We ran rev-vdW-DF2 on CuSn₂ZnO₄ (Imm2, orthorhombic) (pressurized to 3 GPa) and found that its DOS within ~0.2 eV of E_F is 0.272 states/eV per atom, its spin polarisation in the vicinity of the Fermi level is 13.82 % and its highest spin moment of any atom is 0.323 μ_B.
We ran LDA on TaRe (Cmmm, orthorhombic) (+1% strain along the [010] axis, no transverse cell relaxation) and found that its DOS within ~0.2 eV of E_F is 0.526 states/eV per atom, its average v_F is 7.025 10⁵ m/s, its elastic strain energy is 2.312 meV atom⁻¹ and its uniaxial stress σ (positive in tension) is 4.508 GPa.
We ran r²SCAN on MgAg₂Cd (Fm3̄m, cubic) and found that its DOS within ~0.2 eV of E_F is 0.254 states/eV per atom and its average v_F is 14.29 10⁵ m/s.
We ran PW91 on La₂Au₄AgPb (R3̄m, rhombohedral) (cell parameters taken from La₂Au₄AgGa) and found that its DOS within ~0.2 eV of E_F is 0.408 states/eV per atom.
When PdPtGe (Amm2, orthorhombic) (strained +1.8% in shear between [010] and [001]) is calculated with PW91, the DOS within ~0.2 eV of E_F is 0.239 states/eV per atom.
When Cd4SSe3 (Pmm2) is calculated with rev-vdW-DF2 (remark: doubtful), the DOS within ~0.2 eV of E_F is 0.066 states/eV per atom.
We ran PBE on ReSTe (P6̄m2, hexagonal) (pressurized to 4 GPa) and found that its DOS within ~0.2 eV of E_F is 0.710 states/eV per atom, its spin polarisation in the vicinity of the Fermi level is 17.13 % and its highest spin moment of any atom is 0.510 μ_B.
When IrCoNi₂Si₄ (Pm, monoclinic) (-1.2% (001) biaxial strain) is calculated with PBE, the DOS within ~0.2 eV of E_F is 0.357 states/eV per atom, the elastic strain energy is 3.583 meV atom⁻¹ and the direction-averaged in-plane stress σ_ip (positive for tension) is -3.824 GPa.
When Mn₂RhPd (P4/mmm, tetragonal) is calculated with PBE (remark: not the ground state), the DOS within ~0.2 eV of E_F is 0.551 states/eV per atom, the average v_F is 3.724 10⁵ m/s, the spin polarisation in the vicinity of the Fermi level is 43.50 % and the highest spin moment of any atom is 3.812 μ_B.
When Sn3C2Ge (I-4m2) is calculated with PBE, the DOS within ~0.2 eV of E_F is 0.125 states/eV per atom, the G_VRH is 44.66 GPa, the Hill Young's modulus E_H is 113.6 GPa, the second-order elastic constant C11 is 139.3 GPa, the second-order elastic constant C12 is 53.75 GPa and the second-order elastic constant C13 is 59.87 GPa.
We ran PBEsol on CuInO₂ (copper indium oxide) (R3m, rhombohedral) (-1.5% uniaxial deformation along [112̄0]) and found that its DOS within ~0.2 eV of E_F is 0.360 states/eV per atom and its average v_F is 1.647 10⁵ m/s.
When TiNbCSi (R3m, rhombohedral) is calculated with PBEsol, the DOS within ~0.2 eV of E_F is 0.614 states/eV per atom and the average v_F is 4.072 10⁵ m/s.
We ran PBEsol on AuAg₃Sn₄ (P2/m, monoclinic) and found that its DOS within ~0.2 eV of E_F is 0.358 states/eV per atom.
When Re3Co3Pt2 (Amm2) is calculated with WC, the DOS within ~0.2 eV of E_F is 0.884 states/eV per atom, the spin polarisation in the vicinity of the Fermi level is -11.26 % and the highest spin moment of any atom is 1.357 μ_B.
When Co2PF (R-3m) is calculated with PBEsol, the DOS within ~0.2 eV of E_F is 0.680 states/eV per atom and the average v_F is 2.758 10⁵ m/s.
When HfZrW₂P₄ (Pmm2, orthorhombic) (-0.75% (010) biaxial strain) is calculated with SCAN (remark: doubtful), the DOS within ~0.2 eV of E_F is 0.116 states/eV per atom.
We ran PBEsol on Ca₃La₃Sn₂ (Pmmm, orthorhombic) (-4.5% (001) biaxial strain, out-of-plane dimension fixed) and found that its DOS within ~0.2 eV of E_F is 0.970 states/eV per atom, its elastic strain energy is 44.14 meV atom⁻¹ and its direction-averaged in-plane stress σ_ip (positive for tension) is -5.523 GPa.
We ran r²SCAN on D022 NbPd₃ (-2.4% (100) biaxial strain) and found that its DOS within ~0.2 eV of E_F is 0.449 states/eV per atom, its average v_F is 4.741 10⁵ m/s, its elastic strain energy is 15.29 meV atom⁻¹ and its direction-averaged in-plane stress σ_ip (positive for tension) is -6.926 GPa.
We ran WC on Au₂PbPSb (Amm2, orthorhombic) (+3% (001) biaxial strain) and found that its DOS within ~0.2 eV of E_F is 0.434 states/eV per atom.
When AuBiH4 (Cmmm) is calculated with LAK, the DOS within ~0.2 eV of E_F is 0.185 states/eV per atom.
When Ru₂Rh (Cmcm, orthorhombic) (-2% (100) biaxial strain) is calculated with rSCAN, the DOS within ~0.2 eV of E_F is 0.799 states/eV per atom.
We ran LDA on CdMg (Pm3̄m, cubic) and found that its DOS within ~0.2 eV of E_F is 0.354 states/eV per atom and its average v_F is 13.20 10⁵ m/s.
When Pb₂CGe (P3m1, trigonal) is calculated with LDA, the DOS within ~0.2 eV of E_F is 0.314 states/eV per atom.
We ran optB88-vdW on NbSTe (P63mc) and found that its DOS within ~0.2 eV of E_F is 1.119 states/eV per atom.